We ran vdW-DF on CoInIrSc(110) surface (space group No. 216) (thickness t = 8.9 Å) and found that its work function φ is 3.95 eV.
We ran PBEsol on GeRhZr(010) surface (space group No. 62) (thickness t = 8.0 Å) and found that its work function φ is 4.34 eV.
When the (10-10) surface of TaN (space group P-62m) (7.5 Å film) is calculated with r2SCAN, the work function φ is 4.49 eV. As measured, TaN (phase not stated) has a work function of 4.3 eV (film, approximate, gate metal).
We ran PBEsol on PtSnY(10-10) surface (space group No. 189) (thickness t = 6.4 Å) and found that its work function φ is 3.44 eV.
When Hf2Zn3(001) surface (space group No. 63) (thickness t = 8.4 Å) is calculated with PBEsol, the work function φ is 4.38 eV.
When InPd4Sc2Y(10-10) surface (space group No. 166) (thickness t = 4.0 Å) is calculated with PBEsol, the work function φ is 3.31 eV.
When a thin film exposing the (111) face of V (approximately 8 Å thick, with W on the outermost V sites) is calculated with HISS, the work function φ is 4.08 eV.
We ran PBEsol on GeSb2Te4(10-11) surface (space group No. 166) (thickness t = 7.3 Å) and found that its work function φ is 4.56 eV.
When Ba2BiCu2S5(010) surface (space group No. 12) (thickness t = 8.1 Å) is calculated with HSE06, the work function φ is 4.78 eV.
When Au3Pd2Sn2(001) surface (space group No. 12) (thickness t = 7.7 Å) is calculated with r2SCAN, the work function φ is 4.46 eV.
When AlAu2Ti(110) surface (space group No. 225) (thickness t = 9.0 Å) is calculated with r2SCAN, the work function φ is 4.64 eV.
When As2PdZr(100) surface (space group No. 129) (thickness t = 9.7 Å) is calculated with PBEsol, the work function φ is 4.52 eV.